Simulation summary

| formula | symmetry | theory | remark | result |
|---|---|---|---|---|
| monoclinic Sc2(CN2)3 | C2/m | r2SCAN | - | hydrostatic pressure coefficient of the energy gap -1.5 meV/GPa; calculated slope of Eg versus the natural logarithm of volume 0.16 eV; calculated change in the smallest direct energy gap per unit volumetric strain -1.24 eV; B 111 GPa |
| defect chalcopyrite ZnIn2Se4 | - | r2SCAN+rVV10 | - | hydrostatic pressure coefficient of the energy gap 20.1 meV/GPa; calculated slope of Eg versus the natural logarithm of volume -0.77 eV; calculated change in the smallest direct energy gap per unit volumetric strain -0.77 eV; B 38.5 GPa |
| monoclinic BaCaCrF7 | P2/c | r2SCAN+U | - | hydrostatic pressure coefficient of the energy gap 9.8 meV/GPa; calculated slope of Eg versus the natural logarithm of volume -0.63 eV; calculated change in the smallest direct energy gap per unit volumetric strain -0.62 eV; log-log slope of magnetic moment versus volume 0.02; B 64.7 GPa |
| monoclinic Sr2MnSn2O8 | C2/m | r2SCAN+U | - | hydrostatic pressure coefficient of the energy gap 41.2 meV/GPa; calculated slope of Eg versus the natural logarithm of volume -4.70 eV; calculated change in the smallest direct energy gap per unit volumetric strain -4.83 eV; log-log slope of magnetic moment versus volume 0.45; B 114 GPa |
| rhombohedral KTe3O6F | R-3 | r2SCAN | - | hydrostatic pressure coefficient of the energy gap -30.6 meV/GPa; calculated slope of Eg versus the natural logarithm of volume 0.86 eV; calculated change in the smallest direct energy gap per unit volumetric strain -0.02 eV; B 28.0 GPa |
| orthorhombic Al2SeO6 | Pnnm | r2SCAN | - | hydrostatic pressure coefficient of the energy gap 39.6 meV/GPa; calculated slope of Eg versus the natural logarithm of volume -6.67 eV; calculated change in the smallest direct energy gap per unit volumetric strain -6.67 eV; B 168 GPa |
| Sr5P3F | P63/mcm | r2SCAN+rVV10 | - | hydrostatic pressure coefficient of the energy gap -28.1 meV/GPa; calculated slope of Eg versus the natural logarithm of volume 1.34 eV; calculated change in the smallest direct energy gap per unit volumetric strain 1.34 eV; B 47.9 GPa |
| trigonal Ag2InGaO4 | P-3m1 | r2SCAN | - | hydrostatic pressure coefficient of the energy gap 16.0 meV/GPa; calculated slope of Eg versus the natural logarithm of volume -2.14 eV; calculated change in the smallest direct energy gap per unit volumetric strain -3.56 eV; B 134 GPa |
| orthorhombic Pr2TiO5 | Pnma | r2SCAN | 4f levels left out | hydrostatic pressure coefficient of the energy gap 11.4 meV/GPa; calculated slope of Eg versus the natural logarithm of volume -1.51 eV; calculated change in the smallest direct energy gap per unit volumetric strain -1.59 eV; B 133 GPa |
| rhombohedral Zn2GaV3O8 | R-3 | r2SCAN+U | - | hydrostatic pressure coefficient of the energy gap -9.1 meV/GPa; calculated slope of Eg versus the natural logarithm of volume 1.73 eV; calculated change in the smallest direct energy gap per unit volumetric strain 1.37 eV; log-log slope of magnetic moment versus volume 0.13; B 191 GPa |
| orthorhombic AlGeF5 | Immm | r2SCAN | - | hydrostatic pressure coefficient of the energy gap -51.7 meV/GPa; calculated slope of Eg versus the natural logarithm of volume 4.65 eV; calculated change in the smallest direct energy gap per unit volumetric strain 2.40 eV; B 89.9 GPa |
| Ba4Te3F2 | C2/m | r2SCAN+rVV10 | - | hydrostatic pressure coefficient of the energy gap -44.6 meV/GPa; calculated slope of Eg versus the natural logarithm of volume 1.56 eV; calculated change in the smallest direct energy gap per unit volumetric strain 2.55 eV; B 35.0 GPa |
| rhombohedral ZnHfF6 | R-3 | r2SCAN | - | hydrostatic pressure coefficient of the energy gap 18.4 meV/GPa; calculated slope of Eg versus the natural logarithm of volume -0.17 eV; calculated change in the smallest direct energy gap per unit volumetric strain 0.83 eV; B 9.3 GPa |
| monoclinic Bi2NiTiO6 | P21/c | r2SCAN+U | - | hydrostatic pressure coefficient of the energy gap -1.9 meV/GPa; calculated slope of Eg versus the natural logarithm of volume 0.33 eV; calculated change in the smallest direct energy gap per unit volumetric strain -0.03 eV; log-log slope of magnetic moment versus volume 0.02; B 173 GPa |
| SrAg2SiSe4 | I222 | r2SCAN+rVV10 | - | hydrostatic pressure coefficient of the energy gap -36.8 meV/GPa; calculated slope of Eg versus the natural logarithm of volume 1.60 eV; calculated change in the smallest direct energy gap per unit volumetric strain 1.92 eV; B 43.5 GPa |
| triclinic K4PdP2S8 | P-1 | r2SCAN+rVV10 | - | hydrostatic pressure coefficient of the energy gap -21.1 meV/GPa; calculated slope of Eg versus the natural logarithm of volume 0.41 eV; calculated change in the smallest direct energy gap per unit volumetric strain 0.41 eV; B 19.4 GPa |
| LaSe2F | C2/m | r2SCAN | - | hydrostatic pressure coefficient of the energy gap -70.4 meV/GPa; calculated slope of Eg versus the natural logarithm of volume 3.49 eV; calculated change in the smallest direct energy gap per unit volumetric strain 3.04 eV; B 49.6 GPa |
| triclinic VOF2 | P1 | r2SCAN+U | - | hydrostatic pressure coefficient of the energy gap -44.2 meV/GPa; calculated slope of Eg versus the natural logarithm of volume 1.04 eV; calculated change in the smallest direct energy gap per unit volumetric strain 0.77 eV; log-log slope of magnetic moment versus volume 0.01; B 23.5 GPa |
| orthorhombic Ba2HgSb2 | Cmc21 | r2SCAN+rVV10 | - | hydrostatic pressure coefficient of the energy gap 41.5 meV/GPa; calculated slope of Eg versus the natural logarithm of volume -1.31 eV; calculated change in the smallest direct energy gap per unit volumetric strain -1.31 eV; B 31.5 GPa |
| trigonal FeZrSbO6 | P312 | r2SCAN+U | - | hydrostatic pressure coefficient of the energy gap -0.3 meV/GPa; calculated slope of Eg versus the natural logarithm of volume 0.05 eV; calculated change in the smallest direct energy gap per unit volumetric strain 0.08 eV; log-log slope of magnetic moment versus volume 0.04; B 204 GPa |
| monoclinic NiAu2AlO6 | C2/c | r2SCAN+U | - | hydrostatic pressure coefficient of the energy gap 27.3 meV/GPa; calculated slope of Eg versus the natural logarithm of volume -4.13 eV; calculated change in the smallest direct energy gap per unit volumetric strain -4.17 eV; log-log slope of magnetic moment versus volume 1.24; B 151 GPa |
| monoclinic BaAg2GeSe2S2 | C2 | r2SCAN+rVV10 | - | hydrostatic pressure coefficient of the energy gap -33.3 meV/GPa; calculated slope of Eg versus the natural logarithm of volume 1.33 eV; calculated change in the smallest direct energy gap per unit volumetric strain 1.69 eV; B 40.0 GPa |
| cubic TaMnRuSn | F-43m | r2SCAN | - | hydrostatic pressure coefficient of the energy gap -6.7 meV/GPa; calculated slope of Eg versus the natural logarithm of volume 1.59 eV; calculated change in the smallest direct energy gap per unit volumetric strain -0.41 eV; B 235 GPa |
| RbNb2PS10 | Pc | r2SCAN | - | hydrostatic pressure coefficient of the energy gap -84.0 meV/GPa; calculated slope of Eg versus the natural logarithm of volume 0.97 eV; calculated change in the smallest direct energy gap per unit volumetric strain 0.91 eV; B 11.6 GPa |